DFT results

Q: What does r2SCAN+rVV10 give for Cs₂ReO₃Cl₃ (Pnma, No. 62)?
A: The n(Cl 3p) per atom summed over filled states is 5.6 and the occupied Cl 3p band center relative to the valence band maximum is -1.16 eV.

Task: estimate the DFT-r2SCAN result for Sc₂Co₅SiB₂ (P4/mbm, No. 127).
Answer: g(EF) 0.25 per eV per atom

Task: estimate the DFT-r2SCAN result for Sc₂Co₂Ga₃ (C2/m, No. 12).
Answer: (ρλ)_max (worst transport axis) 23.1 ×10⁻¹⁶ Ω m²

Task: estimate the r2SCAN+rVV10 result for Cs₂PuI₄Br₂ (C2/m, No. 12).
Answer: first-neighbor distance r(Pu–Br) 2.73 Å, first-neighbor distance r(Pu–I) 3.00 Å and first-neighbor distance r(Cs–Br) 3.70 Å